{"compound": "Ba3Ta2MoO9", "space_group": "P-3m1", "system": "at 300 K", "method": "r2SCAN+U", "upper cut-off frequency enclosing 50% of the integrated spectral thermal conductivity κ(ω) for 100 nm grains [1/cm]": 105, "upper cut-off frequency enclosing 90% of the integrated spectral thermal conductivity κ(ω) for 100 nm grains [1/cm]": 319}
{"compound": "In2GeTe", "space_group": "I-42d", "system": "at 300 K", "method": "r2SCAN+rVV10", "upper cut-off frequency enclosing 50% of the integrated spectral thermal conductivity κ(ω) for 100 nm grains [1/cm]": 42, "upper cut-off frequency enclosing 90% of the integrated spectral thermal conductivity κ(ω) for 100 nm grains [1/cm]": 98}
{"compound": "CoTeO3", "space_group": "Pnma", "system": "at 300 K", "method": "r2SCAN+U", "upper cut-off frequency enclosing 50% of the integrated spectral thermal conductivity κ(ω) for 100 nm grains [1/cm]": 70, "upper cut-off frequency enclosing 90% of the integrated spectral thermal conductivity κ(ω) for 100 nm grains [1/cm]": 266}
{"compound": "wurtzite BeTe", "system": "at a temperature of 300 K", "method": "DFT (r2SCAN)", "upper cut-off frequency enclosing 50% of the integrated spectral thermal conductivity κ(ω) for 100 nm grains [1/cm]": 97, "upper cut-off frequency enclosing 90% of the integrated spectral thermal conductivity κ(ω) for 100 nm grains [1/cm]": 134}
{"compound": "NiIrTeO6", "space_group": "P-31c", "system": "at 300 K", "method": "r2SCAN+U", "upper cut-off frequency enclosing 50% of the integrated spectral thermal conductivity κ(ω) for 100 nm grains [1/cm]": 88, "upper cut-off frequency enclosing 90% of the integrated spectral thermal conductivity κ(ω) for 100 nm grains [1/cm]": 235}
{"compound": "Sr₂NBr", "space_group": "R-3m", "system": "at a temperature of 600 K", "method": "DFT (r2SCAN)", "upper cut-off frequency enclosing 50% of the integrated spectral thermal conductivity κ(ω) for 100 nm grains [1/cm]": 71, "upper cut-off frequency enclosing 90% of the integrated spectral thermal conductivity κ(ω) for 100 nm grains [1/cm]": 148}
{"compound": "MgFeCrO4", "space_group": "Imma", "system": "at 300 K", "method": "r2SCAN+U", "upper cut-off frequency enclosing 50% of the integrated spectral thermal conductivity κ(ω) for 100 nm grains [1/cm]": 114, "upper cut-off frequency enclosing 90% of the integrated spectral thermal conductivity κ(ω) for 100 nm grains [1/cm]": 294}
{"compound": "monoclinic CoBa₂Si₂O₇", "system": "at a temperature of 600 K", "method": "r2SCAN+U", "upper cut-off frequency enclosing 50% of the integrated spectral thermal conductivity κ(ω) for 100 nm grains [1/cm]": 54, "upper cut-off frequency enclosing 90% of the integrated spectral thermal conductivity κ(ω) for 100 nm grains [1/cm]": 304}